Calculated properties

optB88-vdW//rev-vdW-DF2 gives the reaction Al(CH3CH(CH2)CH3)3* → Al(CH3CH(CH2)CH3)2* + CH3CH(CH2)CH3* on Al/Ni-terminated NiAl(110) precovered with 1.8 CH3CH(CH2)CH3 per nm² (in-plane cell area 1.64 nm²) (remark: the same calculation in rev-vdW-DF2 missed its lab check on clean surfaces' barriers; an adsorbed state may be short-lived) an activation barrier from the adsorbed reactant of 0.27 eV. rev-vdW-DF2 predicts that the elementary step N$_{2}$O* → N$_{2}$* + O* on Ir(111) precovered with 1.9 cyclopentadienyl groups per nm² (in-plane cell area 1.61 nm²) (remark: this method missed its lab check on clean surfaces' barriers; the layer rearranges into a lower form than its reference; the layer has a lower arrangement that the search missed; counts from the reactant's rearranged layer; the top may be too high, as its layer is in a higher form than the reactant's) has an activation barrier from the adsorbed reactant of 0.12 eV. r2SCAN+rVV10//rev-vdW-DF2 gives the surface reaction BHCl$_{2}$_ads → BCl$_{2}$_ads + H_ads on single-crystal Rh(100) (remark: the same calculation in rev-vdW-DF2 missed its lab check; the saddle is mainly another motion than the bond's breaking; further bonds break past the saddle) an activation barrier from the adsorbed reactant of 0.00 eV and an energy of the transition state relative to the gas-phase reactant of -2.33 eV. optB88-vdW//rev-vdW-DF2 predicts that the reaction Ru(C2H5)Cp(CO)2* → Ru(C2H5)Cp(CO)* + CO* on Ru(10-15) precovered with 8.9 NH per nm² (1.69 nm² cell) (remark: the same calculation in rev-vdW-DF2 missed its lab check on clean surfaces' barriers) has an activation barrier from the adsorbed reactant of 0.37 eV and an energy of the transition state relative to the gas-phase reactant of -1.18 eV. rev-vdW-DF2 predicts that the reaction Cu(hfac)(cod)* → Cu(hfac)* + cod* on Al-terminated θ-CuAl2(001) precovered with 13.7 H per nm² (1.83 nm² cell, cod: 1,5-cyclooctadiene, hfac: hexafluoroacetylacetonate) (remark: this method missed its lab check on clean surfaces' barriers; the surface itself rearranges; the layer rearranges into a higher form than its reference, and a lower one may exist; an adsorbed state may be short-lived; it may split as it lands; the barrier may be too high, as the path starts above the reactants' lowest state; may include a further rebuilding of the surface; the path may rise further; only an estimate, as no saddle converged; further bonds break past the saddle) has an activation barrier from the adsorbed reactant of 1.07 eV. RPBE//rev-vdW-DF2 predicts that the reaction AlH3(N(CH3)3)* → AlH2(N(CH3)3)* + H* on Al-terminated γ-TiAl(110) precovered with 17.5 Al per nm² (in-plane cell area 1.37 nm²) has an activation barrier from the adsorbed reactant of 0.32 eV, an energy of the transition state relative to the gas-phase reactant of -0.20 eV and an energy of the transition state less that on the clean surface, both relative to the gas of 0.53 eV. optB88-vdW//rev-vdW-DF2 gives the elementary step SiH$_{3}$Cl* → SiH$_{2}$Cl* + H* on the Co/Si-terminated CoSi(100) surface precovered by 0.6 iPr-dad nm⁻² (1.56 nm² cell, iPr-dad: 1,4-diisopropyl-1,4-diazabutadiene) (remark: the same calculation in rev-vdW-DF2 missed its lab check on clean surfaces' barriers; it may split as it lands) an activation barrier from the adsorbed reactant of 0.37 eV. rev-vdW-DF2 gives the reaction cyclo[CCCHCHCHCH]* → CCHCHCHCHC* on Si/Ti-terminated C54-TiSi2(131) (axes a < b < c) (remark: this method missed its lab check; a much lower path may exist) an activation barrier from the adsorbed reactant of 1.61 eV. optB88-vdW//rev-vdW-DF2 gives the reaction CH3CCH* → CH3CC* + H* on Hf/N-terminated HfN(100) (remark: the same calculation in rev-vdW-DF2 missed its lab check) an activation barrier from the adsorbed reactant of 0.95 eV and an energy of the transition state relative to the gas-phase reactant of -0.89 eV. optB88-vdW//rev-vdW-DF2 gives surface decomposition of HCN* to CH* + N* on the Al termination of Ni$_{2}$Al$_{3}$(10$\bar{1}$1) (remark: the same calculation in rev-vdW-DF2 missed its lab check) an activation barrier from the adsorbed reactant of 1.35 eV and an energy of the transition state relative to the gas-phase reactant of -1.19 eV. optB88-vdW//rev-vdW-DF2 gives CH$_{3}$OH* dissociation to CH$_{3}$O* + H* on (CH$_{3}$)$_{3}$CN/Mo(321) with 3.0 (CH$_{3}$)$_{3}$CN species/nm² (in-plane cell area 1.67 nm²) (remark: the same calculation in rev-vdW-DF2 missed its lab check on clean surfaces' barriers; the layer has a lower arrangement that the search missed; the search may have missed a lower arrangement of the layer) an activation barrier from the adsorbed reactant of 0.38 eV and a reverse activation barrier from the separately adsorbed products of 2.19 eV. RPBE//rev-vdW-DF2 predicts that the reaction MoCp2* → Mo(cyclo[CCHCHCHCH])(Cp)* + H* on Mo/Si-terminated tetragonal MoSi2(110) has an activation barrier from the adsorbed reactant of 0.45 eV. r2SCAN+rVV10//rev-vdW-DF2 gives the reaction Ti(N(CH3)2)2Cl2* → Ti(CH3NCH2)(N(CH3)2)Cl2* + H* on Al-terminated Al3Ti(110) precovered with 8.6 Cl per nm² (in-plane cell area 1.4 nm²) (remark: the same calculation in rev-vdW-DF2 missed its lab check on clean surfaces' barriers; the surface itself rearranges; may include a further rebuilding of the surface; the layer is metastable) an activation barrier from the adsorbed reactant of 1.39 eV and an energy of the transition state relative to the gas-phase reactant of 0.72 eV. RPBE//rev-vdW-DF2 gives the reaction RuCp2* → Ru(cyclo[CCHCHCHCH])(Cp)* + H* on Al-terminated RuAl(100) precovered with 3.1 CH3CH(CH2)CH3 per nm² (in-plane cell area 1.61 nm²) (remark: the saddle has no imaginary mode on a rigid slab; the reactant is unbound in this method, so this means little) an activation barrier from the adsorbed reactant of 1.95 eV. rev-vdW-DF2 predicts that the reaction Ni(tmeda)Cl2* → Ni(tmeda)Cl* + Cl* on Ni/Si-terminated NiSi(111) precovered with 2.6 Si per nm² (1.54 nm² cell, tmeda: tetramethylethylenediamine) (remark: this method missed its lab check on clean surfaces' barriers; an adsorbed state may be short-lived; the surface itself rearranges; further bonds break past the saddle) has an activation barrier from the adsorbed reactant of 0.19 eV. rev-vdW-DF2 gives the reaction NiCp(NO)* → Ni(NO)* + (Cp)* on Si-terminated NiSi2(111) precovered with 7.8 H per nm² (in-plane cell area 1.15 nm²) (remark: this method missed its lab check on clean surfaces' barriers; the layer rearranges into a higher form than its reference, and a lower one may exist; the path may rise further; only an estimate, as no saddle converged) an activation barrier from the adsorbed reactant of 1.31 eV and an energy of the transition state relative to the gas-phase reactant of 0.77 eV.